Formula; System; Method; Remark; Result
F-adsorbed Al(110) (θ = 2.2 F/nm², initially adsorbate-free surface); reaction HF(g) → F(surface) + 1/2 H2(g), A = 0.90 nm² per surface cell; RPBE//r2SCAN+rVV10; r2SCAN+rVV10 missed its lab check; average ΔE of reaction over the coverage range from zero to the present coverage -1.43 eV
S-adsorbed Cu(110) (θ = 11.2 S/nm², initially adsorbate-free surface); reaction H2S(g) → S(surface) + H2(g), A = 0.72 nm² per surface cell; r2SCAN+rVV10; "this method missed its lab check; a rebuilt layer, which a real surface needn't reach"; average ΔE of reaction over the coverage range from zero to the present coverage -1.14 eV
Si(110) with top-site H termination (one H per top Si atom) and 2.4 Br per nm² substituted for H; reaction H(surface) + HBr(g) → Br(surface) + H2(g), A = 1.25 nm² per surface cell; rev-vdW-DF2//r2SCAN+rVV10; r2SCAN+rVV10 missed its lab check on metals; "average ΔE of reaction over the coverage range from zero to the present coverage -0.88 eV; average ΔE of reaction over the coverage range from 0.8 per nm² to the present coverage -0.88 eV"
initially clean monoclinic HfO2(-111) with 6.9 × 10¹⁴ O atoms per cm² replaced, each by 2 Br atoms; reaction O(surface) + Br2(g) → 2 Br(surface) + 1/2 O2(g), A = 1.31 nm² per surface cell; HSE06//r2SCAN+rVV10; "not checked against measurements; a rebuilt layer, which a real surface needn't reach"; average ΔE of reaction over the coverage range from zero to the present coverage 1.14 eV